DFT results

## reaction [Cu(C$_{2}$H$_{6}$O$_{7}$P$_{2}$)(H$_{2}$O)$_{3}$] + H$_{2}$O ⇌ [Cu(C$_{2}$H$_{5}$O$_{7}$P$_{2}$)(H$_{2}$O)$_{4}$]⁻ + H⁺ in aqueous solution, ligand, in any protonation state: 1-hydroxyethane-1,1-diphosphonate
ωB97M-V/SMD//B3LYP-D4 with no outer waters and a literature proton hydration energy results
remark: this method missed its lab check; the method's mean absolute error on like measurements is 4.1 log units
acid dissociation exponent at 25 °C: 7.6
standard Gibbs free energy change for the reaction at 25 °C: 43.3 kJ/mol

## [Ga(C$_{3}$H$_{4}$N$_{2}$)(H$_{2}$O)$_{5}$]3+ = [Ga(C$_{3}$H$_{4}$N$_{2}$)(OH)(H$_{2}$O)$_{4}$]2+ + H+ (aqueous), ligand, in any protonation state: pyrazole
r2SCAN-D4/SMD//B3LYP-D4 with 12 explicit outer waters results
remark: the same calculation in ωB97M-V/SMD missed its lab check; the method's mean absolute error on like measurements is 2.6 log units
acid dissociation exponent at 25 °C: 0.2

## aqueous equilibrium [Bi(H2O)8]³⁺ ⇌ [Bi(OH)(H2O)5]²⁺ + 2 H2O + H⁺
PBE0-D3(BJ)/SMD//B3LYP-D4 with 12 explicit outer waters results
remark: the same calculation in ωB97M-V/SMD missed its lab check; the method's mean absolute error on like measurements is 2.2 log units
acid dissociation exponent at 25 °C: 0.8

## reaction [Ni(C$_{3}$H$_{4}$N$_{2}$)(H$_{2}$O)$_{5}$]²⁺ ⇌ [Ni(C$_{3}$H$_{4}$N$_{2}$)(OH)(H$_{2}$O)$_{4}$]⁺ + H⁺ in aqueous solution, ligand, in any protonation state: pyrazole
LC-ωPBE-D3(BJ)/SMD//B3LYP-D4 with no outer waters and a literature proton hydration energy results
remark: the same calculation in ωB97M-V/SMD missed its lab check; the method's mean absolute error on like measurements is 4.1 log units
acid dissociation exponent at 25 °C: 11.4

## conversion of aqueous [Cu(NH$_{3}$)$_{3}$(H$_{2}$O)$_{2}$]²⁺ to [Cu(NH$_{3}$)$_{3}$(OH)]⁺ and H⁺ accompanied by loss of one H$_{2}$O
LC-ωPBE-D3(BJ)/SMD//B3LYP-D4 with no outer waters and a literature proton hydration energy results
remark: the same calculation in ωB97M-V/SMD missed its lab check; the method's mean absolute error on like measurements is 4.1 log units
acid dissociation exponent at 25 °C: 8.9

## solution-phase equilibrium [Pt(OH)$_{3}$(H$_{2}$O)]⁻ ⇄ [Pt(OH)$_{4}$]²⁻ + H⁺ (solvent: water)
ωB97M-V/C-PCM//B3LYP-D4 with no outer waters and a literature proton hydration energy results
remark: the same calculation in ωB97M-V/SMD missed its lab check
acid dissociation exponent at 25 °C: 14.5

## dissociation step [Ga(C$_{2}$H$_{6}$O$_{7}$P$_{2}$)(H$_{2}$O)$_{4}$]⁺ = [Ga(C$_{2}$H$_{6}$O$_{7}$P$_{2}$)(OH)(H$_{2}$O)$_{3}$] + H⁺ (aqueous), ligand, in any protonation state: 1-hydroxyethane-1,1-diphosphonate
r2SCAN-D4/SMD//B3LYP-D4 with 12 explicit outer waters results
remark: the same calculation in ωB97M-V/SMD missed its lab check; the method's mean absolute error on like measurements is 2.6 log units
acid dissociation exponent at 25 °C: 4.0

## reaction [Ga(C$_{2}$H$_{7}$O$_{7}$P$_{2}$)(H$_{2}$O)$_{4}$]²⁺ ⇌ [Ga(C$_{2}$H$_{6}$O$_{7}$P$_{2}$)(H$_{2}$O)$_{4}$]⁺ + H⁺ in aqueous solution, ligand, in any protonation state: 1-hydroxyethane-1,1-diphosphonate
LC-ωPBE-D3(BJ)/SMD//B3LYP-D4 with no outer waters and a literature proton hydration energy results
remark: the same calculation in ωB97M-V/SMD missed its lab check; the method's mean absolute error on like measurements is 4.1 log units
acid dissociation exponent at 25 °C: -5.1

## aqueous H⁺ dissociation ([MnF$_{2}$(H$_{2}$O)$_{4}$] = [MnF$_{2}$(OH)(H$_{2}$O)]⁻ + 2 H$_{2}$O + H⁺)
ωB97M-V/SMD//B3LYP-D4 with no outer waters and a literature proton hydration energy results
remark: this method missed its lab check; the method's mean absolute error on like measurements is 4.1 log units
acid dissociation exponent at 25 °C: 10.4
standard Gibbs free energy change for the reaction at 25 °C: 59.3 kJ/mol

## reaction [Pd(NH$_{3}$)$_{3}$(H$_{2}$O)]²⁺ ⇌ [Pd(NH$_{3}$)$_{3}$(OH)]⁺ + H⁺ in aqueous solution
PBE0-D3(BJ)/SMD//B3LYP-D4 with 12 explicit outer waters results
remark: the same calculation in ωB97M-V/SMD missed its lab check; the method's mean absolute error on like measurements is 2.2 log units
acid dissociation exponent at 25 °C: 5.2

## formation of [Cu(OH)4]²⁻(aq) and H⁺(aq) from [Cu(OH)3(H2O)]⁻(aq)
LC-ωPBE-D3(BJ)/SMD//B3LYP-D4 with no outer waters and a literature proton hydration energy results
remark: the same calculation in ωB97M-V/SMD missed its lab check; the method's mean absolute error on like measurements is 4.1 log units
acid dissociation exponent at 25 °C: 18.0

## the aqueous equilibrium [Zn(C2H3N3)(H2O)5]²⁺ ⇌ [Zn(C2H2N3)(H2O)5]⁺ + H⁺, ligand, in any protonation state: 1,2,4-triazole
ωB97M-V/SMD//B3LYP-D4 with 12 explicit outer waters results
remark: this method missed its lab check; the method's mean absolute error on like measurements is 1.6 log units
acid dissociation exponent at 25 °C: 8.7
standard Gibbs free energy change for the reaction at 25 °C: 49.5 kJ/mol